Computed values

## trigonal CaCl<sub>6</sub>PbSn (space group P312, trigonal), +2.4% biaxial strain in the (0001) plane
PBEsol results
calculated electronic band gap: 2.67 eV

## cubic Cs<sub>4</sub>S<sub>4</sub>Se (space group P-43m, cubic)
PBEsol+D3(BJ) results
average electron effective mass: 2.80 m_0